Calculated properties

LDA predicts that a (100) slab of tetragonal cobalt nickel silicide CoNi2Si6 (space group I4/mmm, #139) (thickness t = 7.6 Å) (remark: doubtful: it includes the strain energy of another functional's geometry) has a surface energy per unit area of 1.8 J/m2.
PBEsol predicts that a (110) slab of half-Heusler MgCuSn (thickness t = 8.7 Å) has a surface energy per unit area of 1.0 J/m2.
PBE+D3 predicts that a (0001) slab of β-Ge3N4 (thickness t = 7.8 Å) (remark: doubtful: it includes the strain energy of another functional's geometry) has a surface energy per unit area of 2.1 J/m2.
r2SCAN gives a (11-20) slab of trigonal HgZnSSe (space group P3m1, #156) (thickness t = 8.1 Å) a surface energy per unit area of 0.3 J/m2.
SevenNet-0 (machine-learned potential) predicts that the (110) surface of Ru2Co3Si5 (space group P4/mmm) (8.1 Å film) has a surface energy per unit area of 0.8 J/m2.
MACE-MPA-0 (machine-learned potential) gives a (10-10) slab of NiAs-type SnCu (space group P63/mmc, #194) (thickness t = 7.1 Å) a surface energy per unit area of 0.6 J/m2.
r2SCAN gives a (11-20) slab of rhombohedral GeTe (thickness t = 10.4 Å) (remark: doubtful: it includes the strain energy of another functional's geometry) a surface energy per unit area of 0.3 J/m2.
vdW-DF2 predicts that a (100) slab of orthorhombic IrPtGeSi (space group Pmn21, #31) (thickness t = 3.6 Å) (remark: doubtful: it includes the strain energy of another functional's geometry) has a surface energy per unit area of 0.7 J/m2.
PET-OMat-S (machine-learned potential) gives a (010) slab of monoclinic magnesium cadmium mercury telluride Mg2CdHgTe4 (space group Cm, #8) (thickness t = 9.3 Å) a surface energy per unit area of 0.2 J/m2.
MACE-MPA-0 (machine-learned potential) predicts that a (110) slab of cubic intermetallic MgAg (space group Pm-3m, #221) (thickness t = 6.9 Å) has a surface energy per unit area of 0.8 J/m2.
PET-OMat-S (machine-learned potential) gives a (11-20) slab of hexagonal Hg (space group P63/mmc, #194) (thickness t = 11.4 Å) a surface energy per unit area of 0.1 J/m2.
PET-MAD-S 1.6 (machine-learned potential) gives a (11-20) slab of rhombohedral intermetallic RuIr (space group R-3m, #166) (thickness t = 5.4 Å) a surface energy per unit area of 3.2 J/m2.
r2SCAN predicts that a (100) slab of α-ZrSi (thickness t = 13.9 Å) has a surface energy per unit area of 2.5 J/m2.
LDA gives a (001) slab of orthorhombic tungsten molybdenum silicide W2MoSi6 (space group C222, #21) (thickness t = 6.6 Å) (remark: doubtful: it includes the strain energy of another functional's geometry) a surface energy per unit area of 2.4 J/m2.
r2SCAN predicts that a (110) slab of pyrite-type RuO2 (thickness t = 5.1 Å) has a surface energy per unit area of 2.0 J/m2.
PBEsol gives the (100) surface of D022 VAl3 (space group I4/mmm) (9.4 Å film) (remark: doubtful: it includes the strain energy of another functional's geometry) a surface energy per unit area of 2.1 J/m2.